Q: What does r²SCAN+D4 give for Bi4Se5S (Pm)?
A: The alloy formation enthalpy from the R-3m parent compounds Bi2Se3 and Bi2S3 is 5.459 meV atom⁻¹.